Simulation summary

DFT (r2SCAN) gives Ca1 In2 O6 Si1 [Cc, no. 9] an electron effective mass m* of 0.37 m_e.